With r2SCAN+rVV10, we obtain for the reaction Ru(dmbd)(CO)3 → C9H9O3Ru* + H* (by C-H scission; Ru(dmbd)(CO)3 = tricarbonyl(2,3-dimethylbutadiene)ruthenium) at a full inhibitor layer of acetylacetone (enol) (bound by Hacac → C5H7O2* + ½ H2; 2.5 per nm²) on clean (0001) surface of ruthenium (surface cell area 1.57 nm²) (remark: an unconfirmed saddle; its electronic state is in doubt) a reacting C-H distance at the transition state of 1.95 Å, a reacting H-Ru distance at the transition state of 1.78 Å and a reacting C-Ru distance at the transition state of 3.71 Å.